Calculated properties

## A-type lanthana, nitrogen incorporated on the oxygen sublattice, total magnetic moment 1 μB for q = +2 and 0 μB for q = +1
r2SCAN results
remark: one charge is never the lowest (negative U); such energies were too low in their lab check
vertical emission energy if radiative (electron capture at charge +2): 1.76 eV
vertical photoionization energy (electron release from charge +1): 4.09 eV

## Ge(100)-(2×1), with one Cl on each dimer atom, etch step (*Ge)2(*GeCl)GeCl + H2O(g) → (*Ge)2GeCl(OH) + *GeHCl (H2O breaking the Ge-Ge dimer bond), 1.28 nm² cell
rev-vdW-DF2//r2SCAN+rVV10 results
remark: not checked against measurements
adsorption energy before reaction (negative if bound): -0.53 eV

## zircon (ZrSiO<sub>4</sub>), lithium incorporated on the silicon sublattice, chemical potentials referenced to the elemental phases
rev-vdW-DF2 with HSE06 band edges results
remark: an unsure finite-size correction; not checked against measurements
formation energy with Fermi level in mid gap: 5.70 eV
most stable charge with Fermi level in mid gap: -3 e

## amorphous Ga-Zn-O with Ga:Zn = 5:1, O atom (bonded to 3 Ga; 3.70 Å from the defect) at interstitial H (charge +1; as a hydroxyl; nearest metals Ga at 2.4 Å, Zn at 2.5 Å, Ga at 3.0 Å, Ga at 3.1 Å and Ga at 3.2 Å)
HSE06 on r2SCAN geometries results
remark: such values missed their lab check; a learned potential made the glass
quadrupole coupling C_Q of ¹⁷O: 6.57 MHz

## amorphous In-Zn-O with In:Zn = 1:1, O atom (bonded to 2 In and 1 Zn; 2.74 Å from the defect) at an O vacancy holding one H (charge +1; as H on metal; the missing O was bonded to 2 In and 2 Zn; nearest metals Zn at 1.9 Å, In at 2.1 Å, Zn at 2.6 Å, In at 3.0 Å and In at 3.6 Å)
r2SCAN results
remark: such values missed their lab check; a learned potential made the glass
quadrupole coupling C_Q of ¹⁷O: 3.32 MHz
field-gradient asymmetry η: 0.47

## vanadium mononitride (P-6m2, #187), palladium interstitial defect
optB86b-vdW on r2SCAN geometries results
remark: not checked against measurements; it pushes an atom of V off its site
solution energy (against bulk Pd): 12.94 eV

## polar orthorhombic hafnia (Pca2<sub>1</sub>, #29), carbon incorporated on the oxygen sublattice, charge state +2, 4-fold coordinated O site, C1 symmetry
HSE06 at r2SCAN's lattice results
mean distance from C to 2 O neighbours (for the defect's C): 1.481 Å

## tantalum mononitride (P-6m2, #187), manganese incorporated on the nitrogen sublattice, chemical potentials bounded by the elemental phases or spontaneous vacancy formation, competing compounds not considered
PBEsol on r2SCAN geometries results
remark: not checked against measurements
solution energy (Ta-rich, Mn from bulk Mn): 5.30 eV
solution energy (N-rich, Mn from bulk Mn): 7.97 eV

## amorphous In-Ga-Zn oxide (In:Ga:Zn = 3:2:1), In atom (bonded to 6 O; 3.54 Å from the defect) at an O vacancy holding one H (charge +1; as H on metal; the missing O was bonded to 2 In and 2 Ga; nearest metals Ga at 1.8 Å, Ga at 2.1 Å, In at 2.5 Å, In at 2.6 Å and In at 3.6 Å)
r2SCAN results
remark: not checked against measurements; a learned potential made the glass; without the cell's charged background, about 0.2 eV higher per unit of positive charge; with the core hole its sign may differ
initial-state In 1s binding-energy shift (relative to its element's mean in the defect-free film): -0.46 eV
initial-state In 1s binding-energy shift (relative to the same atom without the defect): -0.08 eV

## 4H-silicon carbide, defect pair of gallium incorporated on the silicon sublattice and gallium incorporated on the silicon sublattice, most stable configuration of each charge state
HSE06 results
remark: the spin is unsure; not checked against measurements
transition level above valence band (0/-1): 0.35 eV
pressure coefficient of the transition level's height above the valence band (0/-1): 2 meV/GPa
pressure coefficient of the transition level's depth below the conduction band (0/-1): 0 meV/GPa

## β-Si<sub>3</sub>N<sub>4</sub>(0001) with 6.0 F and 6.0 NH per nm², surface Si atom (bonded to F and 2 N, and to O of the adsorbate; 1.1 Å below the adsorbate-free surface's top heavy atom) beside adsorbed atomic O, coverage = 0.67/nm2
r2SCAN+rVV10 results
remark: a bond of the surface opens
bond length Si-F: 1.60 Å
shortest bond length Si-N: 1.71 Å
longest bond length Si-N: 1.73 Å
bond length Si-O (to the adsorbate): 1.64 Å

## Cu2Al3 (P-3m1), free-standing 0.74 nm diameter [2-1-10] nanowire, 12 atoms per repeat, as Al7Cu5, 300 K, current along the wire
PBEsol on rescaled r2SCAN geometries results
remark: not checked against measurements; partly reconstructed from the ideal cut
ballistic conductance: 5.32 G₀
ballistic conductance per cross-sectional area: 0.971 ×10¹⁵ S/m²
ratio to the bulk's ballistic conductance per area: 1.67
ratio to the bulk's conductivity (at the same constant relaxation time): 1.79

## nickel (Fm-3m, #225), step running along the [011] direction on the (100) facet, obtained from the unreconstructed stepped (3 -1 1) surface with single-layer steps and 3.7 Å terraces
LDA on rescaled PBEsol geometries results
remark: such dipoles came out smaller than the few measured ones
step dipole moment per period (positive if it lowers the work function): 0.059 D

## Ga dangling bond (backed by three N) with added SH near the interface of HfO2 on GaN(0001), in the GaN, 0.7 Å away from interface 1 with HfO<sub>2</sub>, gallium face (0001)
TASK results
remark: one site in one model; a metastable level in HSE06; a lower structure may be missing; the passivant also bonds to other atoms; its depth differs with its charge; the same calculation in HSE06 missed its lab check
transition level above valence band of GaN (+2/+1): 0.88 eV

## rhombohedral antimony(III) telluride, potassium incorporated on the antimony sublattice
r2SCAN+rVV10 results
distance from the K atom to its nearest neighbour, Te (charge -2): 3.25 Å
displacement of the K atom from the lattice site (charge -2): 0.06 Å

## isolated h-BN monolayer, one impact of a neutral 25 eV Ar atom, θ = 0°, impact parameters 0.08 Å to the topmost N and 1.38 Å to the topmost B, T = 0 K, depth z positive into the slab from the highest host atom, z < 0 above it
r2SCAN molecular dynamics results
remark: one trajectory, not a mean
distance from the projectile to its nearest atom (at 103 fs): 2.95 Å

## dissociation of adsorbed N<sub>2</sub>O into adsorbed N<sub>2</sub> and O on Mo(110) at an EtCp precoverage of 2.3 nm⁻², 1.75 nm² surface supercell
harmonic transition-state theory on optB88-vdW//rev-vdW-DF2 results
remark: the same calculation in rev-vdW-DF2 missed its lab check on clean surfaces' barriers; an adsorbed state may be short-lived; it may split as it lands
log10 of the forward rate constant in s⁻¹ (200 °C): 13.0
log10 of the forward rate constant in s⁻¹ (300 °C): 13.0
log10 of the forward rate constant in s⁻¹ (400 °C): 13.0

## WC (P-6m2), WC-type structure, in tension along [0001], other stresses relaxed
r2SCAN results
remark: not checked against measurements; in r2SCAN an instability sets in before the peak
engineering tensile strain at the peak stress: 27.5 %

## amorphous multicomponent oxide with In, Ga and Zn cations in a mole ratio of 2:3:1, O atom (bonded to 2 Ga and 1 Zn; 2.94 Å from the defect) at an O vacancy holding one H (charge -1; as H on metal; the missing O was bonded to 3 In and 1 Ga; nearest metals Ga at 2.0 Å, In at 2.3 Å, In at 2.3 Å, In at 2.4 Å and Ga at 2.8 Å)
LAK on r2SCAN geometries results
remark: such values missed their lab check; a learned potential made the glass; it may ionize in a larger cell; metals trap two of the electrons, and in HSE06 such forms are almost never as stable as charge +1; includes a lasting rearrangement of the glass
quadrupole coupling C_Q of ¹⁷O: 5.40 MHz

## the reaction Ir(MeCp)(cod)* → Ir(cyclo[CCH2CH2CHCHCH2CH2CH])(MeCp)* + H* on Ir(211) precovered with 7.7 CO per nm², 1.82 nm² cell, cod: 1,5-cyclooctadiene
harmonic transition-state theory on rev-vdW-DF2 results
remark: this method missed its lab check on clean surfaces' barriers; may be too fast, as any rise to the separated fragments isn't counted
log10 of the forward rate constant in s⁻¹ (200 °C): -0.3
log10 of the forward rate constant in s⁻¹ (300 °C): 1.7
log10 of the forward rate constant in s⁻¹ (400 °C): 3.0
log10 of the reaction probability per collision from the gas (300 °C, if the layer doesn't block it): -5.5

## Co(acac)2 adsorbed on Co/Si-terminated CoSi(100) precovered with 6.4 Cl per nm², 1.56 nm² cell, acac: acetylacetonate
RPBE//rev-vdW-DF2 results
remark: the same calculation in rev-vdW-DF2 missed its lab check on clean surfaces; it binds differently on the clean surface
change in adsorption energy from the clean surface (positive if weaker): 0.37 eV

## ordered Ga<sub>0.875</sub>Al<sub>0.125</sub>As (F-43m, #216), rhodium incorporated on the aluminum sublattice, alloy with an ordered atomic arrangement
HSE06 results
remark: a lower state may be missing
highest stable charge: 1 e

## α-cristobalite SiO2(101) with 4.9 single silanols per nm², band of the Si-O stretch of O bonded to In and Si (one mode per cell) at the reacting site before the step In-O-H* + HfCl4 → In-O-HfCl3* + HCl (earlier: InMe3 binds at O-H and loses Me as CH4, then H2O replaces the grafted group's Me with OH, releasing CH4 (twice)), 1.6 nm² cell
rev-vdW-DF2 results
mean length of the stretching bonds: 1.606 Å

## pristine (110) surface of rutile GeO<sub>2</sub>, ordered monolayer of the phosphonic acid C10H6F17O3P (R-PO(OH)2 → RPO3H* + H*, R = 1H,1H,2H,2H-perfluorodecyl, H* on a surface anion), Γ = 3.74 molecules nm⁻², 2/cell
r2SCAN+rVV10 on rev-vdW-DF2 geometries results
remark: this kind of calculation missed its lab check; sensitive to the slab's thickness; such changes were mostly too negative; a proton has passed between the heads, so the equation gives their average form
change in work function on coating (the step in the vacuum level, with no band bending): -0.73 eV

## parallel-plate capacitor of wurtzite-type Al<sub>0.67</sub>Sc<sub>0.33</sub>N(0001) with both Mo(110) plates grounded, 8 cation planes thick, ordered alloy with zigzag chains of the rarer cation, bcc Mo strained to fit the film, single domain, with Ga in place of all the outermost cations at its top interface, polarized toward the top interface, planes counted from the interface that the polarization points away from
r2SCAN+rVV10 results
remark: not checked against measurements
out-of-plane polar cation-anion offset in cation plane 7: 0.55 Å
out-of-plane polar cation-anion offset in cation plane 8: 0.63 Å

## amorphous multicomponent oxide with In, Ga and Zn cations in a mole ratio of 1:2:1, O atom (bonded to 2 In and 1 Ga; 3.29 Å from the defect) at interstitial H (charge -1; as H on metal; nearest metals Ga at 1.7 Å, In at 2.1 Å, Zn at 3.5 Å, Ga at 3.6 Å and Ga at 3.8 Å)
HSE06 on r2SCAN geometries results
remark: such values missed their lab check; a learned potential made the glass; usually not the lowest form at this charge; includes a lasting rearrangement of the glass
quadrupole coupling C_Q of ¹⁷O: 5.31 MHz

## MgZnO2 (Pmc21) with Nb on 6.25% of the Zn sites (1.3×10²¹ cm⁻³), ordered alloy, periodic array of neutral dopants, at the undoped r2SCAN lattice, no spin-orbit coupling
HSE06 on r2SCAN geometries results
remark: not checked against measurements
calculated mean energy of the majority-spin impurity band in the gap (above the valence band edge): 3.29 eV
calculated bottom of the majority-spin impurity band in the gap (above the valence band edge): 3.28 eV
calculated top of the majority-spin impurity band in the gap (above the valence band edge): 3.31 eV
filling of the majority-spin impurity band in the gap: 100 %
share on Nb of the majority-spin impurity band in the gap: 81 %
share on Nb's neighbors of the majority-spin impurity band in the gap: 14 %

## free-standing (-111) slab of monoclinic (P21/c) ZrO<sub>2</sub> with 6 cation layers, unpassivated, 1 La_Zr and 1 F_O per 44 Å² cell, sited in the outermost cation layer
r2SCAN+rVV10 results
remark: not checked against measurements
mean change on doping in the bond vectors of cation layer 1 (counted from the face near the dopants): 0.29 Å
mean change on doping in the bond vectors of cation layer 2 (counted from the face near the dopants): 0.07 Å
mean change on doping in the bond vectors of cation layer 3 (counted from the face near the dopants): 0.02 Å
mean change on doping in the bond vectors of cation layer 4 (counted from the face near the dopants): 0.01 Å
mean change on doping in the bond vectors of cation layer 5 (counted from the face near the dopants): 0.00 Å
mean change on doping in the bond vectors of cation layer 6 (counted from the face near the dopants): 0.00 Å

## Se interface diffusion at the Rh(111) ∥ α-Al<sub>2</sub>O<sub>3</sub>(0001) CSL interface (Al-terminated), lattices matched 3:1 by surface cells, in-plane rotation 30°, Al<sub>2</sub>O<sub>3</sub> lattice strained to fit by -2.2% and -2.2%
RPBE results
remark: the same calculation in r2SCAN missed its lab check; an idealized interface; the cell's two interfaces act on each other across the thin layer
activation energy including any defect formation (along [-101]): 1.65 eV
activation energy including any defect formation (along [1-21]): 1.65 eV
activation energy in the easiest direction minus the bulk's: -0.84 eV
activation energy in the easiest direction minus the bulk's, plus the segregation energy: -1.77 eV

## gallium(III) nitride, defect pair of cadmium incorporated on the gallium sublattice and boron incorporated on the gallium sublattice, charge -1, C1 symmetry, local vibrational mode: the 4th highest of 7, in a phonon gap
r2SCAN results
remark: its lab check passed, but had no case like this
isotope shift of the harmonic wavenumber (¹⁰B in place of ¹¹B at the defect's B): 6.8 cm-1
isotope shift of the harmonic wavenumber (¹⁵N in place of ¹⁴N at an N 1.71 Å from the defect's B): -6.2 cm-1

## amorphous In2O3, H atom (of a hydroxyl; nearest O at 0.969 and 3.08 Å; its O has In at 2.21 Å (which has 6 O), In at 2.24 Å (6 O), In at 2.25 Å (6 O); H at 1.64 Å) at two interstitial H from a split H2 (charge 0; as one H on metal and a hydroxyl; the metals nearest to either H are In at 1.7 Å, In at 2.7 Å, In at 2.8 Å, In at 2.9 Å and In at 3.2 Å)
r2SCAN results
remark: such values missed their lab check, which had only other elements; a learned potential made the glass; includes a lasting rearrangement of the glass
quadrupole coupling C_Q of ²H: 0.285 MHz
field-gradient asymmetry η: 0.02

## one substitutional magnesium atom on the molybdenum sublattice 2.3 Å beneath the Mo/Si-terminated (110) facet of tetragonal-phase MoSi<sub>2</sub>
rev-vdW-DF2 results
remark: this method missed its lab check on pure metals
substitution energy (Mg taken from solid Mg, Mo returned to solid Mo): 2.72 eV
segregation energy (from the like site 4.6 Å deep, negative if this site is favored): -0.33 eV